Simulation summary

## amorphous La0.8B0.2O1.5 on 4H-SiC
r2SCAN with hybrid band edges results
remark: a learned potential made the glass
hole barrier: 1.933 eV

## amorphous Ti0.7Ga0.3O1.35N0.34 on 4H-SiC
r2SCAN with hybrid band edges results
remark: a learned potential made the glass
hole barrier: 1.18 eV

## a-SiO2/mostly crystalline HfO2 interface with a 50/50 Ag/V mixed-oxide layer
r2SCAN with HSE06's opening results
remark: a learned potential made the glass
theoretical slab gap: 2.687 eV

## a-Ga0.6Sr0.4O1.3/4H-SiC
r2SCAN with hybrid band edges results
remark: a learned potential made the glass; this method failed a lab check: barrier for electrons
electron barrier: -0.522 eV

## vertical HfSSe/Mo0.75W0.25Se2 heterostructure of monolayers
HSE06 with r2SCAN's spin-orbit shift results
theoretical lower sheet's gap: 1.776 eV
theoretical upper sheet's gap: 1.411 eV

## cubic C (100) grown on hexagonal MoN (10-10)
r2SCAN+rVV10 results
remark: an idealized interface; this method failed its lab check
inverse interface capacitance with frozen ions: -0.7 m²/F
added equivalent oxide thickness with frozen ions: -0.3 Å

## type-B CoSi2(111)/Si(111) interface with Al substituted for Si, impurity sheet density 1.95×10¹⁴ cm⁻²
r²SCAN results
remark: an idealized interface; this method failed its lab check
shift of the electron barrier (doped less clean): 0.01 eV

## I41/amd YSi2(001) on Imma Zn2SnO4(001) [spinel (100)]
r2SCAN+rVV10 results
remark: this method failed a lab check: work of separation
work of separation: 1.77 J/m²